| Crystal | Functional | Remark | Thermochemical threshold at 0 K [eV] |
|---|---|---|---|
| ionizing collision of an electron with a free NbO2Br molecule producing NbOBr + O⁺ + 2e | B2GP-PLYP-D3(BJ)//ωB97X-D3(BJ) | not checked against measurements | 20.56 |